Q: What does PET-OMat-S (machine-learned potential) give for SrGe5Te6 (space group C2/m)?
A: The lowest optical-branch frequency at the BZ center (negative for an imaginary mode) is -86.25 cm⁻¹.

Q: What does r²SCAN give for RbCdClBr2 (space group P2_1/m) ((001) plane strained biaxially by -1.5%) (remark: without LO-TO splitting)?
A: The maximum zone-center phonon frequency (no LO-TO splitting) is 253 cm⁻¹.

Q: What does r²SCAN give for HfGe2Si3N8 (space group R-3m) (remark: doubtful: two programs disagree under PBEsol)?
A: The κ_L,c(300 K) is 14.92 W m⁻¹ K⁻¹ and the lattice thermal conductivity (κ_xx + κ_yy + κ_zz)/3 at 300 K with one isotope per element is 13.17 W m⁻¹ K⁻¹.

Q: What does GGA-PBEsol give for Cu2InScSe3S (space group P1)?
A: The lowest optical-branch frequency at the BZ center (negative for an imaginary mode) is 50.84 cm⁻¹.